Computed values

With r2SCAN, we obtain for cubic HfTaMoIr (#216) a Hf 5d orbital occupancy per atom of 3.0, an E$_F$-referenced center of mass of the occupied Hf 5d partial DOS of -3.14 eV, a Ta 5d orbital occupancy per atom of 3.8, an E$_F$-referenced center of mass of the occupied Ta 5d partial DOS of -3.08 eV, a Mo 4d orbital occupancy per atom of 5.5 and an E$_F$-referenced center of mass of the occupied Mo 4d partial DOS of -2.23 eV.
With r2SCAN, we obtain for orthorhombic Pd$_4$CuTe (#63) a Drude plasma frequency of 3.39 eV, an RMS Fermi velocity of 3.22 ×10⁵ m/s, a ρλ of 15.8 ×10⁻¹⁶ Ω m², a minimum plasma frequency of 3.03 eV, a maximum plasma frequency of 3.79 eV and a product of resistivity and electron mean free path along the most favourable axis of 12.9 ×10⁻¹⁶ Ω m².
With r2SCAN, we obtain for Ca2MgIn5 (I4/mmm) a reflectivity for light of wavelength 450 nm of 79 %, a reflectivity for light of wavelength 550 nm of 82 %, a reflectivity for light of wavelength 633 nm of 82 % and a reflectivity for light of wavelength 650 nm of 82 %.
Calculations on La6PtS5 (C2/m) with r2SCAN+rVV10 yield an energy width ΔE of the hyperbolic window of 0.00 eV and an average imaginary part of the interband relative permittivity (800–2500 nm) of 32.
With r2SCAN shifted to the HSE06 gap, we obtain for LiNbAs2O7 (P1) a threshold energy for direct absorption of 1 per micrometer of 4.33 eV, a calculated absorption onset relative to the band gap of 0.03 eV, a threshold energy for direct absorption of 10 per micrometer of 4.37 eV, a linear absorption coefficient (direct transitions, 589 nm) of 0.00 per μm and a theoretical maximum power conversion efficiency of a 0.5 μm thick solar cell from direct absorption of 0.0 %.
Calculations on hexagonal Y$_2$Co$_3$Ru (#194) with r2SCAN yield a N_4d(E$_F$) of Y in states/(eV·Y atom) of 0.32, a N_3d(E$_F$) of Co in states/(eV·Co atom) of 0.60 and a N_4d(E$_F$) of Ru in states/(eV·Ru atom) of 0.65.
With r2SCAN, we obtain for orthorhombic Sc$_3$Co$_2$Si$_2$ (#57) a N(E$_F$) of 0.66 per eV per atom.
Calculations on orthorhombic Fe$_2$CoB$_2$ (#71) with r2SCAN yield an iron electric field gradient (V$_{zz}$) of -1.04 ×10²¹ V/m², a Fe-site field-gradient asymmetry parameter of 0.57, a cobalt electric field gradient (V$_{zz}$) of -2.44 ×10²¹ V/m², a Co-site field-gradient asymmetry parameter of 0.13, a Co quadrupolar coupling magnitude of 24.8 MHz and a frequency of the uppermost Co NQR line of 5.30 MHz.
With r2SCAN, we obtain for orthorhombic SrPtAs$_2$ (#63) a N_4d(E$_F$) of Sr in states/(eV·Sr atom) of 0.14, a N_5d(E$_F$) of Pt in states/(eV·Pt atom) of 0.24, a N_4s(E$_F$) of As in states/(eV·As atom) of 0.036 and a N_4p(E$_F$) of As in states/(eV·As atom) of 0.31.
With r2SCAN+rVV10 shifted to the HSE06 gap, we obtain for weissbergite (TlSbS2) (P-1) a long-wavelength refractive index of 3.06, a high-frequency relative permittivity of 9.35, a real refractive index (589 nm) of 3.68, a static electronic birefringence of 0.488, a double refraction for 589 nm light of 0.795 and a threshold energy for direct absorption of 1 per micrometer of 2.08 eV. Experiment gives it an electronic permittivity of 10.732 (300 K, refractive index dispersion).
Calculations on cubic ordered Mg$_{0.75}$Zn$_{0.25}$Se (#215) with r2SCAN+rVV10 shifted to the HSE06 gap yield a threshold energy for direct absorption of 10 per micrometer of 4.28 eV, a linear absorption coefficient (direct transitions, 589 nm) of 0.00 per μm and a theoretical maximum power conversion efficiency of a 0.5 μm thick solar cell from direct absorption of 2.3 %.
With r2SCAN, we obtain for orthorhombic BaGdO$_3$ (#74) a mean atoms-in-molecules (AIM) basin volume for Ba of 24.2 Å³, a mean atoms-in-molecules (AIM) basin volume for Gd of 13.6 Å³ and a mean atoms-in-molecules (AIM) basin volume for O of 15.3 Å³.